DFT results

| crystal | case | theory | remark | isotropic hyperfine interaction constant of the ¹⁷O nucleus [MHz] | smallest-magnitude principal value of the ¹⁷O hyperfine tensor [MHz] | ¹⁷O HFC tensor principal value of intermediate magnitude [MHz] | largest-magnitude ¹⁷O A-tensor principal component [MHz] |
|---|---|---|---|---|---|---|---|
| low-density non-crystalline InGaZnO₄ (mass density 4.75 g/cm³) | O atom (neighbours Zn at 1.95 Å (which has 4 O), In at 2.09 Å (5 O), In at 2.09 Å (3 O); 3.78 Å from the defect) at an O vacancy holding one H (charge 0; as H on metal; the missing O was bonded to 2 In and 1 Ga; nearest metals Ga at 1.7 Å, In at 1.9 Å, Ga at 3.3 Å, In at 3.4 Å and Zn at 3.7 Å) | HSE06 on r²SCAN geometries | not checked against measurements; a learned potential made the glass; this form is never the stable one in HSE06 | -85.0 | -73.0 | -74.0 | -108 |